Simulation summary

LDA run on SiAsS3 (space group No. 12) finished: E_f = -0.47 eV/atom
PBEsol run on GdScCu4 (space group No. 53) finished: D(E) averaged from about 0.4 eV below to about 0.4 eV above E_F = 0.730 states/eV per atom, spin polarization near E_F = -6.78 %, max. atomic spin moment m_s = 7.020 μB
HLE17 run on B4P2BiSb (space group P3m1) finished: median energy of optical transitions = 5.211 eV
HSE06 run on ScAgSe2 (space group No. 156) finished: crystal density = 5.380 g/cm3, mean distance to the closest neighbouring atom = 2.641 Å, lattice parameter a = 3.954 Å, c = 7.083 Å, average distance from the Se site to its first coordination shell = 2.719 Å; vs experiment: ScAgSe2 (orthorhombic, AgErSe2 type, P212121): density = 5.33 g/cm³ (X-ray density)
sX-LDA run on NaBiW2S8 (space group C2/m) finished: calculated bandgap = 0.56 eV
rVV10 run on MgNb3Ir2NiIn2 (space group No. 38) finished: D(E) averaged from about 0.2 eV below to about 0.2 eV above E_F = 0.527 states/eV per atom
r2SCAN run on InAl5As5Sb (space group Cm), on the lattice of InAl5P5Sb finished: hole conductivity effective mass (directional harmonic mean) = 0.266 m₀
HSE06 run on InLaAu2Zn2 (space group No. 12) finished: calculated bandgap = 0.00 eV